Relaxed structures from a DFT study of an N vacancy near the interface of SiO2 on the polar faces of Al0.25Ga0.75N

They can include metastable forms and reference structures, such as a clean host or a free molecule. Learned potentials proposed many of the starting structures, and made any amorphous part.

A reaction's end (Al20Ga59H7N74O73Si33, charge +2), relaxed in r2SCAN:
266
Lattice="11.4786 0 0 -0.4415 11.4701 0 0.8757 -0.6175 24.9292" pbc="T T T"
N 2.307 8.867 0.414
N 8.551 7.274 0.501
N 9.404 4.225 0.652
N 3.306 5.717 0.726
N 0.2 6.461 0.677
N 4.606 11.265 0.687
N 1.905 0.471 0.836
N 7.257 1.965 0.828
N 1.053 3.426 0.841
N 10.779 9.631 0.82
N 7.813 10.42 0.828
N 10.397 1.194 0.901
N 4.163 2.787 0.9
N 6.346 5.016 0.936
Ga 10.399 7.769 1.239
Ga 4.025 9.493 1.153
Ga 11.181 4.73 1.342
Ga 1.95 7.057 1.266
Al 1.073 10.123 1.277
Ga 6.812 0.173 1.405
Ga 3.721 0.984 1.374
Ga 9.042 2.454 1.408
Ga 8.152 5.507 1.37
Al 4.999 6.219 1.445
Ga 7.491 8.637 1.411
Al 9.529 10.935 1.441
Al 0.612 1.699 1.458
Ga 5.94 3.214 1.471
Ga 2.789 4.007 1.463
N 4.156 9.267 3.137
N 2.005 7.055 3.24
N 10.319 7.775 3.203
N 1.141 10.036 3.181
N 6.813 0.153 3.321
N 3.743 0.925 3.309
N 0.652 1.688 3.313
N 9.005 2.46 3.34
N 11.201 4.732 3.277
N 8.093 5.511 3.299
N 5.03 6.276 3.307
N 7.204 8.541 3.269
N 9.478 10.845 3.302
N 5.94 3.267 3.378
N 2.837 4.042 3.373
Ga 1.97 0.379 3.907
Al 3.28 5.794 3.94
Ga 0.2 6.522 3.893
Al 5.454 8.043 3.874
Al 2.415 8.803 3.868
Ga 10.824 9.556 3.881
Ga 4.602 11.083 3.921
Ga 10.356 1.176 3.951
Ga 7.242 1.946 3.991
Ga 4.159 2.716 3.983
Ga 1.058 3.474 3.97
Ga 9.443 4.247 3.969
Al 6.356 5.026 3.951
Ga 8.582 7.272 3.952
Ga 7.704 10.358 3.964
N 1.966 0.383 5.833
N 6.359 5.017 5.828
N 3.263 5.799 5.822
N 0.219 6.492 5.85
N 5.45 8.078 5.77
N 2.444 8.783 5.787
N 10.812 9.556 5.814
N 10.35 1.155 5.871
N 7.221 1.889 5.909
N 4.151 2.698 5.901
N 1.025 3.485 5.888
N 9.479 4.254 5.894
N 8.563 7.297 5.873
N 7.659 10.357 5.89
N 4.628 11.049 5.872
Al 1.96 7.028 6.437
Al 6.792 0.135 6.504
Ga 3.728 0.884 6.499
Ga 0.647 1.664 6.505
Ga 9.013 2.436 6.491
Ga 5.93 3.233 6.525
Ga 2.81 4.002 6.487
Al 11.22 4.739 6.485
Ga 8.114 5.503 6.547
Ga 5.041 6.293 6.524
Ga 10.349 7.79 6.494
Ga 7.205 8.552 6.527
Al 4.173 9.298 6.466
Ga 1.095 10.073 6.477
Ga 9.474 10.823 6.479
N 1.959 6.997 8.325
N 6.788 0.142 8.389
N 3.703 0.92 8.441
N 0.682 1.61 8.434
N 9.008 2.414 8.397
N 2.84 3.954 8.409
N 11.218 4.705 8.358
N 10.318 7.805 8.427
N 4.21 9.265 8.368
N 1.102 10.128 8.43
N 9.476 10.799 8.401
N 5.897 3.261 8.461
N 8.068 5.476 8.483
N 5.09 6.28 8.505
N 7.166 8.513 8.475
Ga 2.412 8.789 8.941
Ga 10.343 1.133 9.007
Al 4.145 2.708 8.967
Ga 9.451 4.197 9.046
Ga 0.158 6.497 8.98
Ga 7.692 10.317 9.021
Al 1.992 0.401 9.081
Ga 7.237 1.94 9.053
Ga 1.062 3.424 9.069
Ga 3.301 5.722 9.056
Ga 8.553 7.271 9.126
Ga 10.817 9.571 9.111
Ga 4.587 11.075 9.051
Al 6.35 4.984 9.157
Al 5.45 8.04 9.17
N 4.113 2.752 10.795
N 10.331 1.141 10.903
N 9.462 4.124 10.948
N 0.189 6.511 10.901
N 2.392 8.709 10.863
N 7.725 10.312 10.929
N 2.024 0.415 11.024
N 7.278 1.936 10.998
N 1.021 3.333 11.005
N 3.231 5.747 11.033
N 4.555 11.043 11.027
N 6.342 4.952 11.108
N 8.572 7.259 11.058
N 10.861 9.6 11.1
Al 1.909 6.981 11.235
N 5.37 8.096 11.156
Ga 6.817 0.128 11.533
Ga 3.837 1.03 11.56
Al 0.582 1.562 11.592
Al 9.047 2.391 11.582
Ga 5.841 3.101 11.597
Ga 11.225 4.692 11.551
Ga 1.213 10.075 11.618
Ga 9.463 10.851 11.568
Ga 2.778 3.916 11.673
Ga 8.185 5.425 11.68
Ga 7.249 8.553 11.684
Al 3.972 9.356 11.667
Ga 5.003 6.229 11.822
Ga 10.361 7.763 11.775
O 5.045 1.92 13.03
O 2.643 9.755 13.115
O 11.739 0.976 13.208
H 2.831 3.804 13.19
O 6.962 -0.08 13.299
O 9.322 2.135 13.271
O 11.383 5.128 13.298
H 10.563 7.867 13.29
O 8.682 5.226 13.397
O 7.578 8.9 13.446
O 5.001 5.991 13.641
O 9.118 11.033 13.717
Si 10.313 1.084 13.974
Si 7.539 10.394 14.024
Si 10.069 5.209 14.214
O 3.23 7.628 14.547
Si 5.167 2.194 14.65
Si 2.981 9.214 14.663
O 6.349 3.331 14.775
O 4.405 9.935 14.861
Si 4.116 6.311 14.952
O 3.694 2.645 15.145
O 2.988 5.173 15.246
O 10.06 6.524 15.198
O 10.126 3.977 15.256
O 10.604 1.427 15.523
O 6.951 10.436 15.54
O 5.558 0.92 15.556
O 1.12 3.204 15.698
Si 2.661 3.692 15.816
O 1.864 9.448 15.812
Si 5.387 10.819 15.796
O 7.704 5.531 15.896
Si 11.037 2.924 16.04
Si 7.076 4.016 16.064
O 4.99 6.562 16.341
Si 8.895 6.611 16.295
O 8.554 8.199 16.54
O 10.864 9.55 16.634
O 8.087 2.96 16.759
O 5.866 4.228 17.131
Si 0.913 9.258 17.13
Si 9.41 9.324 17.346
O 4.945 10.386 17.283
O 2.945 3.717 17.389
O 10.578 3.021 17.608
O 8.559 10.684 17.642
Si 5.536 5.725 17.655
O 9.414 6.114 17.756
O 1.015 7.79 17.87
Si 9.02 2.914 18.091
O 1.384 10.366 18.233
O 6.863 6.225 18.506
Si 3.103 4.533 18.746
O 4.343 5.58 18.735
O 4.383 0.791 18.83
O 9.814 8.841 18.85
Si 4.883 10.926 18.79
O 8.823 1.535 18.898
Si 8.372 5.72 18.927
Si 8.402 -0.014 18.958
O 1.791 5.439 19.027
O 8.514 4.104 19.102
O 6.815 -0.09 19.18
Si 1.333 6.973 19.257
Si 1.619 -0.481 19.718
O 4.386 9.691 19.742
O 2.011 1.085 19.797
Si 3.506 1.713 19.848
O 3.404 3.322 19.785
O 2.54 7.761 19.994
Si 9.885 9.787 20.171
O 11.129 10.805 20.175
O 8.848 6.421 20.312
O 11.53 6.821 20.27
O 8.58 10.72 20.273
Si 3.225 9.051 20.678
O 2.104 10.218 20.811
Si 10.139 7.082 21.034
O 4.271 1.509 21.257
O 9.993 8.67 21.319
O 3.653 8.557 22.203
O 5.179 10.77 22.184
Si 5.166 0.829 22.355
O 10.062 6.47 22.585
O 6.53 1.643 22.709
Ga 7.048 3.308 22.914
O 11.429 4.331 23.244
O 8.657 3.952 23.336
O 2.817 4.647 23.33
O 1.545 7.311 23.254
O 10.208 1.928 23.369
O 8.116 -0.577 23.538
O 1.585 0.916 23.461
O 5.476 3.981 23.47
O 7.454 6.285 23.507
O 4.818 6.466 23.464
Si 2.687 8.394 23.508
O 8.653 8.418 23.531
Ga 1.237 5.547 23.65
O 2.056 9.901 23.631
O 10.315 10.415 23.564
O 4.165 0.708 23.674
Si 8.98 6.868 23.698
Ga 5.971 10.316 23.72
Si 10.189 3.472 23.77
Ga 11.33 0.631 23.853
Si 4.27 4.976 23.866
Si 2.753 -0.014 24.006
Si 8.857 9.933 23.973
Si 6.158 6.949 24.244
O 6.046 8.548 24.382
H 8.143 1.272 24.735
H 1.977 2.795 24.745
H 11.599 9.092 24.728
H 5.024 2.188 24.813
H 7.253 4.487 24.857

A reaction's end (Al20Ga59H7N74O73Si33, charge +2), relaxed in HSE06:
266
Lattice="11.4786 0 0 -0.4415 11.4701 0 0.8757 -0.6175 24.9292" pbc="T T T"
N 2.282 8.857 0.429
N 8.468 7.198 0.47
H 5.384 7.317 0.582
N 9.39 4.181 0.672
N 6.258 4.808 0.719
N 3.247 5.688 0.69
N 0.173 6.444 0.674
N 4.585 11.256 0.694
N 0.999 3.396 0.838
N 10.734 9.577 0.824
N 7.801 10.377 0.831
N 1.856 0.435 0.857
N 10.364 1.163 0.905
N 7.245 1.891 0.866
N 4.109 2.753 0.954
Ga 10.361 7.712 1.237
Ga 3.945 9.534 1.166
Ga 11.138 4.709 1.338
Ga 8.013 5.395 1.261
Ga 1.919 7.037 1.269
Al 1.02 10.094 1.278
Ga 6.801 0.116 1.423
Ga 3.667 0.954 1.383
Ga 9.017 2.418 1.411
Ga 2.719 3.962 1.448
Al 4.946 5.868 1.421
Ga 7.598 8.616 1.427
Al 9.511 10.912 1.436
Al 0.568 1.669 1.462
Ga 5.913 3.107 1.514
N 4.127 9.22 3.111
N 8.029 5.453 3.233
N 5 6.197 3.246
N 1.972 7.017 3.235
N 10.27 7.729 3.195
N 7.171 8.489 3.241
N 1.103 9.992 3.181
N 6.783 0.096 3.334
N 3.708 0.873 3.318
N 0.618 1.652 3.317
N 8.972 2.414 3.345
N 11.165 4.702 3.275
N 9.443 10.801 3.298
N 5.903 3.2 3.412
N 2.796 4.005 3.363
Al 5.419 7.98 3.831
Ga 1.932 0.338 3.905
Ga 10.322 1.136 3.948
Ga 9.396 4.211 3.939
Al 6.33 4.962 3.944
Al 3.241 5.75 3.929
Ga 0.164 6.483 3.889
Ga 8.533 7.196 3.927
Al 2.382 8.762 3.862
Ga 10.785 9.511 3.875
Ga 4.572 11.038 3.926
Ga 7.218 1.89 4.003
Ga 4.114 2.671 3.985
Ga 1.015 3.442 3.966
Ga 7.673 10.307 3.966
N 5.418 8.03 5.733
N 1.935 0.344 5.829
N 6.328 4.978 5.817
N 3.236 5.762 5.808
N 0.189 6.46 5.841
N 8.528 7.25 5.848
N 2.417 8.747 5.775
N 10.781 9.516 5.804
N 10.32 1.116 5.866
N 7.194 1.846 5.915
N 4.115 2.658 5.9
N 0.994 3.449 5.881
N 9.444 4.221 5.87
N 7.63 10.311 5.886
N 4.599 11.008 5.87
Al 1.934 6.993 6.426
Al 6.766 0.092 6.503
Ga 3.697 0.844 6.496
Ga 0.617 1.627 6.496
Ga 8.988 2.402 6.481
Ga 5.898 3.193 6.517
Ga 2.778 3.966 6.48
Al 11.186 4.703 6.47
Ga 8.083 5.464 6.537
Ga 5.014 6.254 6.512
Ga 10.312 7.752 6.479
Ga 7.173 8.507 6.508
Al 4.148 9.254 6.451
Ga 1.065 10.034 6.468
Ga 9.445 10.786 6.473
N 11.19 4.673 8.341
N 1.938 6.968 8.314
N 6.765 0.109 8.383
N 3.681 0.886 8.434
N 0.658 1.579 8.423
N 8.986 2.386 8.385
N 2.816 3.925 8.399
N 10.286 7.775 8.409
N 4.187 9.231 8.354
N 1.078 10.094 8.418
N 9.45 10.768 8.39
N 5.872 3.231 8.451
N 8.042 5.445 8.471
N 5.067 6.251 8.489
N 7.139 8.481 8.455
Ga 2.391 8.76 8.93
Ga 10.318 1.102 8.993
Ga 7.216 1.911 9.041
Al 4.122 2.679 8.958
Ga 9.425 4.167 9.034
Ga 3.28 5.693 9.044
Ga 0.13 6.468 8.953
Ga 7.668 10.284 9.013
Ga 4.567 11.041 9.041
Al 1.967 0.37 9.064
Ga 1.038 3.394 9.053
Ga 8.523 7.241 9.116
Ga 10.79 9.54 9.098
Al 6.327 4.955 9.152
Al 5.429 8.01 9.161
N 4.096 2.726 10.787
N 10.311 1.115 10.885
N 9.443 4.105 10.934
N 0.167 6.489 10.867
N 2.37 8.687 10.857
N 7.708 10.291 10.919
N 2.008 0.388 11.005
N 7.264 1.914 10.981
N 1.001 3.31 10.987
N 3.211 5.727 11.017
N 8.546 7.241 11.045
N 4.541 11.022 11.017
N 6.325 4.931 11.101
N 5.353 8.078 11.14
N 10.842 9.582 11.083
Al 1.884 6.955 11.206
Ga 6.805 0.109 11.525
Ga 3.818 1.004 11.525
Ga 11.206 4.672 11.533
Al 0.562 1.539 11.564
Al 9.034 2.368 11.562
Ga 5.828 3.08 11.591
Ga 1.192 10.053 11.592
Ga 9.445 10.832 11.566
Ga 2.757 3.894 11.659
Ga 8.172 5.406 11.675
Ga 10.341 7.74 11.749
Ga 7.23 8.54 11.684
Al 3.953 9.334 11.665
Ga 4.983 6.215 11.808
O 5.072 1.971 13.036
O 2.69 9.728 13.113
O 11.732 0.942 13.173
O 9.333 2.131 13.248
H 2.815 3.787 13.181
O 6.955 -0.083 13.289
O 11.4 5.148 13.262
H 10.557 7.851 13.266
O 8.714 5.248 13.382
O 7.558 8.91 13.442
O 4.992 6.033 13.628
O 9.106 11.036 13.701
Si 10.318 1.08 13.953
Si 7.526 10.4 14.027
Si 10.101 5.228 14.197
O 3.275 7.672 14.621
Si 5.211 2.249 14.654
Si 3.024 9.254 14.688
O 6.389 3.387 14.783
O 4.421 10.008 14.905
Si 4.148 6.34 14.966
O 3.743 2.693 15.163
O 10.183 3.99 15.224
O 3.016 5.205 15.246
O 10.106 6.539 15.183
O 10.643 1.444 15.488
O 6.961 10.467 15.549
O 5.615 0.982 15.558
O 1.17 3.213 15.691
Si 2.699 3.729 15.83
O 1.921 9.523 15.839
Si 5.409 10.886 15.834
O 7.763 5.572 15.902
Si 11.084 2.935 16.013
Si 7.131 4.057 16.07
O 5.052 6.568 16.333
Si 8.959 6.647 16.295
O 8.659 8.244 16.542
O 8.148 3 16.744
O 10.956 9.613 16.673
O 5.936 4.258 17.15
Si 1.005 9.357 17.179
O 4.959 10.507 17.333
O 2.968 3.778 17.403
Si 9.502 9.364 17.364
O 10.635 3.036 17.578
O 8.643 10.716 17.648
Si 5.6 5.755 17.659
O 9.476 6.157 17.752
O 1.131 7.905 17.944
Si 9.081 2.951 18.075
O 1.469 10.493 18.262
O 6.926 6.263 18.501
O 4.402 5.628 18.729
Si 3.159 4.587 18.758
O 8.881 1.575 18.876
Si 8.434 5.753 18.92
O 9.909 8.896 18.87
Si 4.975 10.971 18.87
Si 8.499 0.023 18.962
O 4.511 0.841 19.039
O 1.859 5.509 19.047
O 8.592 4.146 19.076
O 6.928 -0.11 19.205
Si 1.42 7.039 19.305
Si 1.728 -0.402 19.772
O 3.463 3.395 19.804
O 4.494 9.703 19.794
O 2.151 1.146 19.963
Si 3.639 1.81 20.012
O 2.633 7.784 20.081
Si 9.986 9.839 20.19
O 11.243 10.84 20.225
O 8.912 6.474 20.291
O 11.601 6.885 20.296
O 8.703 10.795 20.281
Si 3.316 9.094 20.72
O 2.2 10.251 20.836
Si 10.192 7.129 21.026
O 10.04 8.712 21.334
O 4.446 1.79 21.418
O 5.721 -0.432 22.22
O 3.724 8.66 22.276
Si 5.247 1.067 22.574
O 10.091 6.492 22.57
O 1.58 7.315 23.238
O 6.463 1.837 23.335
O 5.372 4.142 23.272
O 11.452 4.3 23.269
O 2.729 4.651 23.306
O 10.16 1.935 23.388
O 8.752 4.125 23.38
O 7.377 6.304 23.366
O 1.529 0.897 23.49
O 4.65 6.542 23.488
Si 2.693 8.409 23.524
O 8.636 8.359 23.544
Ga 1.189 5.571 23.636
O 10.313 10.374 23.605
O 7.697 10.855 23.553
O 4.096 0.713 23.73
Ga 7.035 3.58 23.691
Si 8.949 6.791 23.651
O 2.011 9.887 23.661
Ga 5.966 10.394 23.726
Ga 11.267 0.621 23.847
Si 10.188 3.483 23.782
Si 4.171 4.989 23.82
Si 6.084 7.03 23.944
Si 2.701 -0.026 24.022
Si 8.855 9.875 23.976
O 6.014 8.564 24.339
H 1.91 2.755 24.744
H 11.56 9.056 24.734
H 8.077 1.225 24.773
H 5.043 2.129 24.868

A reaction's end (Al20Ga59H7N74O73Si33, charge +2), relaxed in HSE06:
266
Lattice="11.4786 0 0 -0.4415 11.4701 0 0.8757 -0.6175 24.9292" pbc="T T T"
N 2.312 8.874 0.424
N 8.556 7.284 0.507
N 9.406 4.233 0.662
N 3.31 5.723 0.737
N 0.208 6.465 0.689
N 4.61 11.271 0.701
N 7.26 1.973 0.845
N 10.784 9.637 0.832
N 7.818 10.429 0.844
N 1.914 0.476 0.852
N 10.4 1.205 0.914
N 4.167 2.793 0.913
N 1.057 3.433 0.855
N 6.349 5.02 0.948
Ga 10.407 7.774 1.245
Ga 4.025 9.503 1.165
Ga 11.184 4.735 1.35
Ga 1.957 7.064 1.273
Al 1.078 10.129 1.284
Ga 6.816 0.181 1.416
Ga 3.728 0.99 1.387
Ga 9.045 2.463 1.418
Ga 8.151 5.516 1.374
Ga 7.512 8.647 1.42
Al 9.537 10.945 1.449
Al 0.616 1.704 1.468
Ga 5.942 3.222 1.484
Ga 2.794 4.014 1.472
Al 5.002 6.222 1.456
N 4.159 9.271 3.14
N 2.007 7.059 3.245
N 10.32 7.778 3.208
N 1.145 10.039 3.188
N 6.815 0.157 3.33
N 3.747 0.93 3.32
N 0.655 1.692 3.322
N 9.007 2.465 3.348
N 11.202 4.738 3.284
N 8.095 5.516 3.303
N 5.032 6.28 3.316
N 7.206 8.545 3.271
N 9.48 10.848 3.309
N 5.941 3.27 3.389
N 2.839 4.048 3.382
Ga 1.974 0.383 3.91
Al 3.282 5.799 3.946
Ga 0.203 6.526 3.897
Al 5.455 8.048 3.878
Al 2.42 8.805 3.873
Ga 10.827 9.559 3.883
Ga 4.605 11.085 3.927
Ga 10.358 1.18 3.953
Ga 7.244 1.95 3.998
Ga 4.161 2.723 3.99
Ga 1.059 3.48 3.973
Ga 9.445 4.252 3.973
Al 6.359 5.03 3.957
Ga 8.582 7.276 3.957
Ga 7.704 10.362 3.968
N 1.967 0.385 5.834
N 6.36 5.02 5.831
N 3.264 5.801 5.826
N 5.452 8.081 5.771
N 2.445 8.786 5.79
N 10.813 9.558 5.814
N 10.351 1.157 5.872
N 7.222 1.892 5.913
N 4.151 2.7 5.906
N 1.026 3.487 5.889
N 9.479 4.256 5.896
N 0.219 6.496 5.851
N 8.563 7.3 5.875
N 7.66 10.358 5.892
N 4.628 11.052 5.874
Al 1.961 7.03 6.438
Al 6.793 0.136 6.504
Ga 3.728 0.886 6.499
Ga 0.648 1.665 6.503
Ga 9.015 2.437 6.49
Ga 5.93 3.236 6.525
Ga 2.81 4.004 6.486
Al 11.221 4.74 6.485
Ga 8.114 5.507 6.547
Ga 5.043 6.297 6.522
Ga 10.349 7.793 6.494
Ga 7.205 8.555 6.527
Al 4.175 9.3 6.464
Ga 1.095 10.076 6.475
Ga 9.475 10.826 6.478
N 1.959 6.998 8.325
N 6.787 0.143 8.387
N 3.702 0.919 8.438
N 0.682 1.61 8.431
N 9.008 2.415 8.394
N 2.839 3.955 8.406
N 11.216 4.704 8.355
N 10.316 7.806 8.424
N 4.21 9.266 8.364
N 1.101 10.129 8.425
N 9.475 10.799 8.398
N 5.896 3.263 8.459
N 8.066 5.477 8.481
N 5.091 6.282 8.498
N 7.165 8.515 8.472
Ga 2.413 8.793 8.93
Ga 10.342 1.133 9
Ga 7.237 1.942 9.046
Al 4.144 2.709 8.96
Ga 9.449 4.197 9.039
Ga 3.304 5.722 9.048
Ga 0.155 6.497 8.97
Ga 7.691 10.319 9.015
Ga 4.587 11.075 9.044
Al 1.99 0.402 9.076
Ga 1.062 3.423 9.063
Ga 8.55 7.271 9.122
Ga 10.816 9.572 9.107
Al 6.348 4.986 9.155
Al 5.45 8.04 9.165
N 4.111 2.751 10.787
N 2.389 8.711 10.849
N 10.327 1.138 10.892
N 9.46 4.126 10.939
N 0.189 6.51 10.889
N 7.724 10.314 10.922
N 2.024 0.413 11.019
N 7.275 1.936 10.989
N 1.017 3.333 10.998
N 3.229 5.75 11.021
N 4.552 11.043 11.019
N 6.337 4.952 11.104
N 8.568 7.258 11.052
N 5.368 8.095 11.147
N 10.861 9.602 11.093
Al 1.908 6.982 11.206
Ga 6.816 0.128 11.523
Ga 3.835 1.029 11.545
Ga 11.221 4.693 11.545
Al 0.577 1.56 11.577
Al 9.047 2.391 11.567
Ga 5.838 3.1 11.584
Ga 1.211 10.072 11.608
Ga 9.462 10.851 11.562
Ga 2.775 3.917 11.658
Ga 8.182 5.424 11.673
Ga 7.246 8.556 11.673
Al 3.969 9.352 11.651
Ga 4.997 6.231 11.815
Ga 10.36 7.762 11.762
O 5.038 1.935 13.023
O 2.642 9.723 13.106
O 11.732 0.964 13.188
H 2.836 3.808 13.179
O 6.949 -0.08 13.287
O 9.326 2.138 13.253
O 11.367 5.135 13.287
H 10.562 7.862 13.282
O 8.676 5.22 13.389
O 7.57 8.91 13.432
O 4.985 6.009 13.635
O 9.104 11.041 13.697
Si 10.31 1.084 13.953
Si 7.527 10.4 14.011
Si 10.059 5.207 14.207
Si 5.157 2.193 14.644
O 3.229 7.624 14.584
Si 2.97 9.205 14.662
O 6.334 3.328 14.786
O 4.382 9.943 14.866
Si 4.113 6.304 14.957
O 3.684 2.638 15.143
O 10.133 3.977 15.248
O 2.988 5.162 15.235
O 10.041 6.518 15.193
O 5.547 0.918 15.543
O 10.607 1.427 15.499
O 6.937 10.438 15.524
O 1.119 3.198 15.698
Si 2.657 3.688 15.813
O 1.843 9.441 15.8
Si 5.376 10.82 15.789
O 7.693 5.519 15.898
Si 11.036 2.918 16.028
Si 7.069 4.005 16.07
O 4.99 6.531 16.347
Si 8.882 6.598 16.293
O 8.544 8.183 16.544
O 10.853 9.525 16.634
O 8.09 2.955 16.751
O 5.874 4.21 17.149
Si 0.905 9.244 17.122
Si 9.401 9.306 17.344
O 4.945 10.392 17.28
O 2.939 3.723 17.385
O 10.575 3.003 17.594
O 8.555 10.667 17.637
Si 5.537 5.704 17.664
O 9.404 6.098 17.749
O 1.021 7.784 17.874
Si 9.021 2.901 18.081
O 1.37 10.358 18.217
O 6.862 6.205 18.514
Si 3.101 4.522 18.749
O 4.346 5.559 18.744
O 4.39 0.779 18.845
O 9.803 8.83 18.848
Si 4.886 10.915 18.79
Si 8.401 -0.026 18.948
O 8.816 1.522 18.881
Si 8.372 5.702 18.924
O 1.794 5.432 19.036
O 8.52 4.087 19.096
O 6.819 -0.11 19.178
Si 1.335 6.966 19.259
O 4.388 9.681 19.743
Si 1.171 10.974 19.701
O 2.005 1.069 19.779
Si 3.497 1.695 19.849
O 3.396 3.303 19.777
O 2.546 7.748 19.995
Si 9.879 9.778 20.162
O 11.128 10.786 20.167
O 8.856 6.4 20.305
O 11.531 6.824 20.273
O 8.584 10.719 20.264
Si 3.223 9.041 20.674
O 2.098 10.202 20.789
Si 10.136 7.077 21.028
O 4.236 1.487 21.268
O 9.977 8.663 21.31
O 3.64 8.56 22.205
O 5.177 10.775 22.212
Si 5.157 0.831 22.359
O 10.051 6.48 22.583
O 6.513 1.665 22.673
Ga 7.05 3.318 22.9
O 8.656 3.946 23.346
O 11.424 4.352 23.263
O 2.833 4.661 23.342
O 1.551 7.318 23.279
O 10.226 1.943 23.381
O 1.594 0.922 23.491
O 5.497 4.007 23.484
O 7.46 6.301 23.522
O 4.827 6.481 23.482
Si 2.689 8.403 23.519
O 8.66 8.431 23.548
O 8.119 -0.57 23.564
O 2.07 9.912 23.647
O 10.317 10.426 23.592
O 4.172 0.718 23.69
Ga 1.25 5.551 23.662
Si 8.983 6.882 23.704
Ga 5.977 10.318 23.738
Si 10.19 3.484 23.781
Ga 11.336 0.641 23.865
Si 4.284 4.99 23.879
Si 2.763 -0.006 24.025
Si 8.861 9.943 23.994
Si 6.166 6.953 24.267
O 6.059 8.551 24.421
H 11.604 9.106 24.741
H 8.147 1.28 24.755
H 5.024 2.188 24.827
H 1.981 2.792 24.762
H 7.244 4.491 24.87
